Calculated properties

## CaHfPt₂ [Amm2, orthorhombic]
LDA results
formation energy: -0.88 eV per atom

## PtPdGeSi [P21/m]
PBEsol results
formation energy: -0.60 eV per atom